With PBEsol, we obtain for SiGe [Cm] (+1.2% biaxial strain in the (001) plane) an average volume per atom of 21.8 Å³ per atom. With PBE, we obtain for CrCoCuGa [P4mm] (at 12 GPa) an average volume per atom of 11.8 Å³ per atom.